First-principles data

HSE06 gives UBa2F8 [I4/mmm, #139] a calculated electronic band gap of 3.53 eV.
HSE06 predicts that SnPbH2Cl8 [C2/m, #12] has a calculated electronic band gap of 3.97 eV.
r2SCAN+rVV10 predicts that Ba4Bi2N [I4/mmm] has a calculated electronic band gap of 0.00 eV.
As measured, AgInO2 (R-3m) has a band gap of 1.9 eV (α, delafossite). HSE06 predicts that 3R-silver indium oxide has a calculated electronic band gap of 1.62 eV.
r2SCAN gives Al2AuMg8 [Immm, #71] a calculated electronic band gap of 0.00 eV.
r2SCAN gives CuNiSrSi [R3m, #160] a calculated electronic band gap of 0.00 eV.
r2SCAN predicts that Ru2ScSr3O9 [P21/c, #14] has a calculated electronic band gap of 0.00 eV.
r2SCAN predicts that GaZnCu2Y4 [R-3m, #166] has a calculated electronic band gap of 0.00 eV.
HSE06 gives MgCoIO6 [P312] a calculated electronic band gap of 3.87 eV.
HSE06 predicts that RhNi2Se2 [P-1, #2] has a calculated electronic band gap of 0.00 eV.
HSE06 predicts that Mn4(PO4)3 [P-1] has a calculated electronic band gap of 1.99 eV.
r2SCAN predicts that Ga4Nb2Ti [I4/mmm, #139] has a calculated electronic band gap of 0.00 eV.
HSE06 predicts that C10H18O4Pb [P-1, #2] has a calculated electronic band gap of 5.56 eV.
r2SCAN predicts that Mg7Sn [P-6m2] has a calculated electronic band gap of 0.00 eV.
HSE06 gives CrBaRbS4 [P21/m, #11] a calculated electronic band gap of 1.00 eV.
HSE06 gives MgBi2Se4 [Fd-3m, #227] a calculated electronic band gap of 1.77 eV.
HSE06 predicts that PaSc3Rb3S8 [R-3m, #166] has a calculated electronic band gap of 1.43 eV.
r2SCAN predicts that In2CuLiS4 [I-4, #82] has a calculated electronic band gap of 1.15 eV.
HSE06 predicts that Co3La [R-3m, #166] has a calculated electronic band gap of 0.00 eV.
HSE06 gives TlCsGeBr4 [I4mm, #107] a calculated electronic band gap of 1.64 eV.
r2SCAN+U gives CrCuAgF6 [C2/c, #15] a calculated electronic band gap of 0.86 eV.
HSE06 predicts that Zn4Si2O9H2 [Cm, #8] has a calculated electronic band gap of 5.13 eV.
HSE06 predicts that SnCu2Cl6 [R3, #146] has a calculated electronic band gap of 2.17 eV.
r2SCAN gives Sn7Y3 [Cmmm, #65] a calculated electronic band gap of 0.00 eV.